{"compound": "InGaZnO4 with an amorphous structure", "system": "Zn atom (bonded to 4 O; 3.84 Å from the defect) at interstitial H (charge -1; as a hydroxyl; nearest metals Zn at 2.3 Å, Ga at 2.5 Å, Zn at 2.8 Å, Ga at 2.9 Å and Ga at 3.2 Å)", "method": "HSE06 on r²SCAN geometries", "remark": "such values missed their lab check; a learned potential made the glass; it may ionize in a larger cell; metals trap two of the electrons, and in HSE06 such forms are almost never as stable as charge +1; includes a lasting rearrangement of the glass", "QCC C_Q for Zn-67 [MHz]": -22.7}